Computed values

formula	symmetry	case	theory	remark	result	expt.
Rb2TeO3	P321	-0.75% isotropic strain within the (0001) plane	HSE06+BSE	-	lowest direct exciton binding energy 1.800 eV; lowest optically allowed excitonic transition energy 3.428 eV; n at 589 nm including e–h interaction 1.829	-
Ag2PS4	I-42m	-	GGA-PBEsol	-	compression modulus 39 GPa	-
Ti4W3Al	Pmmm	-	HSE	-	formation enthalpy 0.0 eV/atom	-
Hg4ZnS4Se	R3m	-	GGA-PBEsol	without LO-TO splitting	highest-frequency Γ mode without LO–TO splitting 309 cm⁻¹	-
La2ZnPdO6	R-3	-	HSE	-	cell volume per atom 12 Å³/atom	-
Al4As3Sb	P3m1	-	r²SCAN	-	crystallographic density D_x 3.859 g/cm^3; mean NN distance 2.487 Å; unit-cell edge length a 4.091 Å; lattice parameter c 13.49 Å; mean distance d_avg of the 4 nearest atoms from the Al site 2.515 Å	-
Cs2MoOBr5	I4mm	+3% equibiaxial strain in (001), other strain components zero	r²SCAN	without LO-TO splitting	highest-frequency Γ mode without LO–TO splitting 982 cm⁻¹	-
CdSn2Se2Te	P3m1	+3% isotropic strain within the (0001) plane	GGA-PBEsol	-	calculated E_g (direct) 0.328 eV	-
CaPdAl6	P4/mmm	-2.4% equibiaxial strain in (001), other strain components zero	HISS	-	lowest zone-centre optic mode frequency (negative when imaginary) 123.4 cm⁻¹	-
Hf4N2AsTe	P-6m2	on the lattice of Hf4C2AsTe	HSE	-	electronic DOS in a window of about ±0.2 eV centered on the Fermi energy 0.358 states/eV per atom	-
Lu2OSeF2	R-3m	constrained to the La2OSeF2 lattice	HSE	-	mean NN distance 2.406 Å; first-shell ⟨d⟩ at the Lu site 2.455 Å	-
SrPdCuGe2	I-4m2	-	GGA-PBEsol	-	cell volume per atom 19 Å³/atom	-
CuSc2InN	P4/mmm	-	N12	-	electronic DOS in a window of about ±0.2 eV centered on the Fermi energy 0.475 states/eV per atom	-
SiSn	Cm	at 6 GPa	LDA	-	lowest zone-centre optic mode frequency (negative when imaginary) 39.11 cm⁻¹	-
HgMg4STe4	R3m	-	r2SCAN+D3(BJ)	-	harmonic mean of the directional hole effective masses 0.277 m_e	-
LaY3Se8	Cm	-	GGA-PBEsol	-	crystallographic density D_x 5.411 g/cm^3; mean NN distance 2.693 Å; unit-cell edge length a 16.97 Å; lattice constant b 4.530 Å; lattice parameter c 9.326 Å; conventional unit-cell parameter β 117.4 °	-
corundum-type Ga2O3	-	-	CAM-B3LYP	-	calculated bandgap energy 7.9 eV	band gap = 5.1 eV (α, corundum)
TaTiSi4	F222	-	r²SCAN	-	cell volume per atom 14 Å³/atom	-
Ti2MoGa2	C2/m	-	GGA-PBEsol	-	cell volume per atom 15 Å³/atom	-
GaSb	-	+2.4% equibiaxial strain in (111), other strain components zero	PET-MAD-S 1.6+D3(BJ) (machine-learned potential)	-	strain energy per atom 12.42 meV/atom; mean in-plane stress σ_∥ (positive = tensile) 2.734 GPa	-
KCu2As2	I4/mmm	-	PET-OMat-S (machine-learned potential)	-	VRH shear modulus G 25.94 GPa; E_Hill 67.54 GPa; elastic stiffness c11 105.8 GPa; elastic stiffness c12 23.39 GPa; elastic stiffness c13 40.93 GPa; elastic stiffness c33 89.27 GPa	-
Cd2Mg4S5Se	R3m	-	r²SCAN	without LO-TO splitting	highest-frequency Γ mode without LO–TO splitting 397 cm⁻¹	-
chalcopyrite AgAlSe2	-	-	r²SCAN	-	unit-cell edge length a 5.997 Å; lattice parameter c 10.93 Å; crystallographic density D_x 4.948 g/cm^3; mean NN distance 2.462 Å; average distance between Se and its 4 nearest neighbours 2.529 Å	a = 5.968, c = 10.77 Å (chalcopyrite, 298 K), density = 5.07 g/cm³ (chalcopyrite, X-ray)
Cu2Ga2SeTe3	C2	-	vdW-DF-cx	-	cell volume per atom 27 Å³/atom	-
TiAlCo2	P4/mmm	-	r²SCAN	doubtful	alloy formation enthalpy from the Pm-3m parent compounds TiCo and AlCo -46.40 meV/atom	-
K2Al2Po3Te	Fmm2	-	r²SCAN	-	formation enthalpy -0.8 eV/atom	-
CdCN2	I-42d	-0.75% isotropic strain within the (100) plane	PET-OMAD-S+D3(BJ) (machine-learned potential)	-	strain energy per atom 0.319 meV/atom; mean in-plane stress σ_∥ (positive = tensile) -0.410 GPa	-
Cs6OTe2	P-3m1	-	PBEsol+D4	without LO-TO splitting	highest-frequency Γ mode without LO–TO splitting 224 cm⁻¹	-
Be2Zn2STe3	Pm	-	PET-OMat-S (machine-learned potential)	-	lowest zone-centre optic mode frequency (negative when imaginary) 50.67 cm⁻¹	-
KLiO	Cmce	sheared by +1.5% between the [100] and [010] axes	PET-OMAD-S+D3(BJ) (machine-learned potential)	-	strain energy per atom 0.038 meV/atom; shear stress 0.080 GPa	-
Ga5N2As3	R3m	at 3 GPa	GGA-PBEsol	-	cell volume per atom 17 Å³/atom	-
SrPtO3	Cmcm	-	PET-OMAD-S (machine-learned potential)	-	cell volume per atom 12 Å³/atom	-